Simulation summary

GGA-PBE run on VRuO₄ (No. 14), (010) facet, 7.1 Å thick film finished: work function = 5.2 eV
GGA-PBE run on Fe₄Co, slab cut parallel to the (100) plane, ~11 Å thick ({211} of the parent cubic lattice) finished: work function = 4.1 eV
GGA-PBEsol run on FeSi-type osmium monosilicide (No. 198), (001) facet, 7.1 Å thick film finished: work function = 4.9 eV
GGA-PBEsol run on TiWAl (No. 42), (001) facet, 20.9 Å thick film finished: work function = 4.5 eV